{"compound": "Ga1 Pt2 Zr2", "space_group": "C2/c", "method": "GGA-PBEsol", "atomic volume [Å3/atom]": 18}
{"compound": "Ag1 Mn1 Se4 Sn1", "space_group": "Imma", "method": "GGA-PBEsol", "unit-cell edge length a [Å]": 7.502, "b lattice parameter [Å]": 7.798, "cell length c [Å]": 10.95}
{"compound": "Fe10 Si1", "system": "slab model of the (100) surface, roughly 10 Å in thickness, outermost Fe sites occupied by Ru", "method": "HSE", "total magnetic moment per atom [μB/atom]": 2.5}
{"compound": "(001) Bi1 Li9 Sb2 surface", "space_group": "Immm", "system": "13.9 Å thin film", "method": "HSE", "average distance from each atom to its closest neighbor [Å]": 2.750, "geometric slab thickness excluding atomic radii [Å]": 11.93, "shortest interatomic contact [Å]": 2.697}
{"compound": "manganese(II) nitride (Mn3N2)", "space_group": "I4/mmm", "system": "Be_Mn center (5-fold site), on 1 of 24 sublattice sites", "method": "r²SCAN", "electronic density of states near the Fermi level (within about 0.4 eV) [states/eV per atom]": 0.407, "spin polarisation near the Fermi level [%]": 3.02, "total spin magnetic moment of the cell [μ_B]": 4.281, "max. atomic spin moment ms [μ_B]": 3.281}
{"compound": "Ti4WGe3", "space_group": "I4/mcm", "system": "(101) surface, 11.3 Å film", "method": "HSE12s", "E_vac − EF [eV]": 3.9}
{"compound": "Hf2ZrS4Se2", "space_group": "P-3m1", "system": "neutral Zr-on-Hf antisite, 36-atom cell, from the pure elements", "method": "HSE06+D3(BJ)", "remark": "doubtful: it includes the strain energy of another functional's geometry", "E_form [eV]": 0.1}
{"compound": "Cr1 Pd6 V1", "space_group": "P4/mmm", "system": "neutral v_Cr center, 32-atom supercell", "method": "r²SCAN", "electronic density of states near the Fermi level (within about 0.4 eV) [states/eV per atom]": 0.972, "spin polarisation near the Fermi level [%]": 38.06, "total spin magnetic moment of the cell [μ_B]": 11.16, "max. atomic spin moment ms [μ_B]": 3.463}
{"compound": "SrAg3Ga", "space_group": "I4mm", "method": "DFT-LDA", "remark": "doubtful: it includes the strain energy of another functional's geometry", "enthalpy of formation [eV atom⁻¹]": -0.2}
{"compound": "K2 Li1 Sb1", "space_group": "Cmcm", "system": "neutral Li_i center, 32-atom supercell", "method": "r²SCAN", "remark": "doubtful: the moment doesn't fit the electron count, so bands are partly filled on this k-mesh", "theoretical largest Eg near the Fermi energy [eV]": 1.117, "theoretical gap between the highest occupied and lowest unoccupied levels [eV]": 0.000}
{"compound": "MnAuAg", "space_group": "I4mm", "method": "HSE", "electronic density of states near the Fermi level (within about 0.2 eV) [states/eV per atom]": 0.320, "spin polarisation near the Fermi level [%]": -23.41, "max. atomic spin moment ms [μ_B]": 4.416}
{"compound": "F5 La1 Zn1", "space_group": "C2/c", "system": "neutral Zn_i center, 28-atom cell, chemical potentials of the pure elements", "method": "GGA-PBEsol", "E_form [eV]": 2.0}